According to r2SCAN, Ca3Pt8Ge (R3m) has a minimum Pt–Ge interatomic distance of 2.53 Å, a shortest Pt–Pt distance of 2.66 Å and a minimum Ca–Pt interatomic distance of 2.98 Å.